DFT results

reaction Mo(N(CH3)2)4(g) + 2 SiH3N(CH3)2(g) → MoSi2(s) + 6 HN(CH3)2(g) by ωB97M-V with measured sublimation enthalpies and rev-vdW-DF2's formation energy of the solid (remark: this method missed its lab check) -> reaction enthalpy at 298 K -3.48 eV
InGaZnO4 in P2/m, O_i-Mg_Zn pair, Ga and Zn ordered in rows, charge +1, spin 1/2, about Cs symmetry, nucleus: O with 1 O at 1.33 Å, 1 Mg at 2.12 Å and 1 In at 2.23 Å, part of the defect and with the most spin, mean of 2 alike by r2SCAN on HSE06 geometries -> net spin on the atom (in its Voronoi cell) 0.427 electrons
Ru(Me-amd)(CO)2 adsorbed on Ru(10-15), Me-amd: N,N'-dimethylacetamidinate by optB88-vdW//rev-vdW-DF2 (remark: the same calculation in rev-vdW-DF2 missed its lab check) -> formation energy (against Ru(s), CH4(g), NH3(g), H2O(g) and H2(g)) 3.76 eV
Rh in Fm-3m, step running along the [010] direction on the (100) facet, unreconstructed, monatomic step, from vicinal (301), terrace width 5.7 Å by LDA on rescaled PBEsol geometries (remark: the same calculation in r2SCAN+rVV10 missed its lab check) -> step formation energy per period 516 meV, step formation energy per length 137.4 meV/Å
gas-phase dissociation W(CO)4(SMe2) → W(CO)3(SMe2) + CO by PBE0-D3(BJ)//ωB97X-D3(BJ) (remark: not checked against measurements) -> bond dissociation energy at 0 K 2.11 eV
the gas-phase dissociative ionization e⁻ + SiMe(CF3) → Si(CF3) + CH3⁺ + 2 e⁻ by CCSD(T)//ωB97X-D3(BJ) (remark: not checked against measurements) -> thermochemical threshold energy at 0 K 13.07 eV
unsupported ultrathin film of alpha-phase Ga2O3 (corundum, R-3c) consisting of 4 cation layers parallel to (11-20), indexing cell: 5.0 × 5.0 × 13.4 Å, adsorbates: none by r2SCAN on r2SCAN+rVV10 geometries (remark: not checked against measurements; it may have no barrier to the lower form; only metastable) -> surface energy (mean of both faces) 1.66 J/m², energy relative to the bulk β (C2/m) phase 528.7 meV per cation, magnitude of the difference between its faces' vacuum levels 0.28 eV
interstitial F in amorphous Ga-Zn oxide (Ga:Zn = 2:1), at a site where it rests at charge -1 as a fluoride ion, with F bonded to Ga at 1.99 Å, Zn at 2.07 Å, Zn at 2.40 Å, Fermi level at the conduction band minimum, against ½F2 by HISS (remark: a learned potential made the glass; not checked against measurements; one site in one model) -> formation energy (charge -1) -4.24 eV
gas-phase reaction CH2CHNCH2 → CH2NH + C2H2 by optB88-vdW//PBE0-D3(BJ) (remark: not checked against measurements) -> reaction enthalpy at 298 K 167.8 kJ/mol
diamond-cubic Ge, point defect V_Ge, at the measured lattice, charge -2, spin 1, about C3v symmetry, nucleus: Ge with 4 Ge at 2.45 to 2.51 Å, 2.51 Å from the atom with the most spin, mean of 6 alike by DD-PBE0 on HSE06 geometries (remark: the ground state is unsure; probably depends on the cell's size; sensitive to the k-mesh) -> net spin on the atom (in its Voronoi cell) 0.052 electrons
Si dangling bond (backed by two Si and one O) with P in place of the Si near the interface of SiO2 on Si(001), 1.3 angstroms inside the silicon from interface 1 by DFT (r2SCAN) (remark: one site in one model; shallow levels aren't counted) -> stable charge across the gap of Si 0.00 e
4H-SiC, point defect Pd_C, 4H phase, 1×10²⁰ cm⁻³ defects on C h sites, charge state +2, without free-carrier scattering by r2SCAN + T-matrix and Boltzmann transport (remark: this method missed its lab check on dopants that give free carriers; the defect's scattering is probably a little low) -> lattice thermal conductivity at 300 K (perpendicular to c) 160 W/(m K), lattice thermal conductivity at 300 K (along c) 147 W/(m K)
In diffusion along the Σ5 (210)[001] symmetric tilt grain boundary in fcc Cu by DFT-PBEsol (remark: the same calculation in r2SCAN missed its lab check) -> segregation energy from its most stable site in bulk Cu (negative if bound) -0.95 eV
CH3C(CH2)N(ads) → CH3C(CH)N(ads) + H(ads) on Al-terminated Al3Ta(110) by rev-vdW-DF2 (remark: not checked against measurements) -> reaction energy (each species adsorbed separately) 0.36 eV
monoclinic HfO2, N_i-Ti_Hf pair, charge-state-specific ground-state geometry by hybrid DFT (HSE06) (remark: the supercell may bias an open shell's anisotropy; not checked against measurements) -> slope of the formation energy with tensile biaxial strain in the (001) plane (charge +2, Fermi level at the valence band top) -14 meV/%, slope of the formation energy with tensile strain under uniaxial stress along [100] (charge +2, Fermi level at the valence band top) 32 meV/%
gas-phase dissociative ionization e⁻ + Ir(acac)2 → Ir(acac)⁺ + acac + 2 e⁻, acac: acetylacetonato by PBE0-D3(BJ)//ωB97X-D3(BJ) (remark: not checked against measurements) -> thermochemical threshold energy at 0 K 11.81 eV
untwisted (0°) bilayer ZrSe2 in the AbC BcA registry, stacking listed bottom to top, anions in uppercase by DFT (LDA) (remark: not checked against measurements; rough, as the gap is nearly or fully closed) -> valence band maximum relative to the vacuum above -5.618 eV, conduction band minimum relative to the vacuum above -5.547 eV
second transition state in the aqueous cleavage of the Si-N bond of Si(NH2)2(OH)-NHSiH3 (a cluster model of silicon nitride) by HO2⁻ (keeping its O-O bond), 3 further explicit waters, etchant at 1 mol/L, associative path; at this point: H transfer by ωB97M-V/SMD//B3LYP-D4 -> Si-N Wiberg bond order (bond to the leaving group) 0.48, intrinsic atomic orbital charge on the central Si 1.73 e, intrinsic atomic orbital charge on the leaving N -1.05 e
TiB2 in P6/mmm, Cu_i migration by optB86b-vdW on r2SCAN geometries (remark: not checked against measurements; may not be converged with the cell's size) -> solution energy at the highest saddle (against bulk Cu) 8.89 eV
ZnO(10-10) (wurtzite, P6_3mc, bare surface), top Zn atom (originally bonded to 3 O) carrying 2 Cl and 1 TMEDA (the surface has 2 H on its O atoms; TMEDA = tetramethylethylenediamine), 1.34 nm² surface cell by r2SCAN+rVV10 (remark: a state may be metastable) -> Bader charge of the Zn atom 1.20 e, total Bader charge of the ligands -1.07 e, outward displacement of the Zn atom 1.92 Å, length of the Zn atom's shortest bond to the surface 1.89 Å, number of the Zn atom's remaining bonds to the surface 1
Ti5Si3 in P63/mcm, point defect V_Si by r2SCAN + transition-state theory with r2SCAN vibrations (remark: this method missed its lab check on diffusion in compounds; uses lower magnetic states in which it wasn't relaxed) -> log10 of the defect's own diffusion coefficient in cm²/s at 300 °C (along c) -21.6
Ti2InN in P63/mmc, DFT-r2SCAN optimised crystal structure by r2SCAN + Boltzmann transport with a constant mean free path (remark: this method missed its lab check) -> ordinary weak-field Hall coefficient at 295 K (negative if electron-like) (field along a) -3.16 ×10⁻¹⁰ m³/C, ordinary weak-field Hall coefficient at 295 K (negative if electron-like) (field along c) -3.97 ×10⁻¹⁰ m³/C, ordinary weak-field Hall coefficient at 295 K (negative if electron-like) (averaged over directions) -3.43 ×10⁻¹⁰ m³/C
amorphous In-Zn oxide (In:Zn = 2:1), O atom (bonded to 4 In; 3.25 Å from the defect) at interstitial H (charge -1; as H on metal; nearest metals Zn at 1.7 Å, In at 2.0 Å, Zn at 2.7 Å, In at 2.8 Å and In at 3.2 Å) by DFT (r2SCAN) (remark: not checked against measurements; a learned potential made the glass; usually not the lowest form at this charge; without the cell's charged background, about 0.2 eV higher per unit of positive charge; with the core hole its sign may differ) -> initial-state O 1s binding-energy shift (relative to its element's mean in the defect-free film) -0.14 eV, initial-state O 1s binding-energy shift (relative to the same atom without the defect) 0.07 eV
WOCl4 on Si0.5Ge0.5(100)-(2×1):H, one H on every dimer atom, associative (non-dissociative) adsorption at 0.82 nm⁻² by RPBE-D3//r2SCAN+rVV10 (remark: not checked against measurements; the gap nearly closes, so it's sensitive to the cell and method; one random arrangement of the alloy) -> adsorption energy (negative if bound) -0.74 eV